Simulation summary

According to r²SCAN, an In atom (neighbours O at 2.02, 2.07, 2.11, 2.13 and 2.39 Å; nearest metal Ga at 3.01 Å; 4.32 Å from the defect) at an O vacancy (charge +1; the missing O was bonded to 1 In, 1 Ga and 1 Zn; nearest metals Ga at 1.7 Å, In at 2.2 Å, Zn at 3.0 Å, Zn at 3.4 Å and Zn at 3.8 Å) in a-InGaZnO₄ (low density, 5.24 g/cc) (remark: not checked against measurements; a learned potential made the glass; this method's Ga and In couplings were 30 to 70% too small in two measured radicals; the isotropic part lacks core polarization; this form is never the stable one in HSE06) has a ¹¹⁵In isotropic hyperfine coupling constant of 23.1 MHz, a weakest principal hyperfine coupling to the indium-115 nucleus of 21.8 MHz, a ¹¹⁵In hyperfine interaction along the principal axis of second-strongest coupling of 22.2 MHz and a principal value of A(¹¹⁵In) with the largest magnitude of 25.2 MHz.